InAl3P2As2 (Pm, No. 6), +2.4% biaxial strain in the (001) plane | PBE | cell length a 7.171 Å | lattice parameter b 4.143 Å | c lattice constant 6.968 Å | density ρ 3.479 g/cc | mean distance to the closest neighbouring atom 2.469 Å | shortest Al nearest-neighbour distance 2.424 Å